Calculated properties

- the first transition state in the aqueous oxidation of the Si-P bond of SiH2(OH)-PH2 (a cluster model of phosphorus-doped silicon) by H2SO5, 3 further explicit waters, etchant at 1 mol/L, its parts already together, multistep oxidation; at this point: P-O forms, O-O breaks and H transfer: B3LYP-D4/C-PCM distance between the central Si and the leaving P 2.266 angstrom, imaginary frequency (absolute value) 524 cm^-1
- homogeneous gas-phase protolytic reaction between SiHCl3 and PH3 producing PH2SiHCl2 and HCl: ωB97X-D3(BJ) length of the newly formed Si–P bond in the first product 2.22 angstrom, Mayer bond order of the new Si-P bond in the first product 1.09, Hirshfeld charge of Si in the first product 0.29 e, H-Cl bond length in the second product (bond formed by the reaction) 1.28 angstrom, MBO of the newly formed H–Cl bond in product 2 0.99